DFT results

At the r²SCAN+rVV10 level, substitutional La on the Hf site with a paired O vacancy at the 180° domain boundary on the (110) plane in polar Pca2₁ Hf0.5Zr0.5O2 (with the tetragonal pattern reversed and the polar layers in register, cations ordered in planes that alternate along c, charge +1, defect at (0, 0, 0) and (0.25, -0.25, -0.25) of the non-polar parent's cell, 3-fold O site, one defect per 74 Å² of wall) (remark: the defect changes its form as the wall passes) shows a shortest bond of La (at its best place at the wall) of 2.22 Å, a Bader charge of La (at its best place at the wall) of 2.13 e, a shortest bond of La (in its preferred domain) of 2.21 Å and a Bader charge of La (in its preferred domain) of 2.13 e.